the (11-20) Ca5Mg surface (P-6m2) (film thickness 7.6 Å) was studied in DFT (r2SCAN), where its calculated band-gap energy equals 0.00 eV.

An ultrathin sheet of MnS2 (manganese disulphide) (P-3m1) (3L) was studied in hybrid DFT (HSE06), where its E_vac − E_VBM equals 6.05 eV.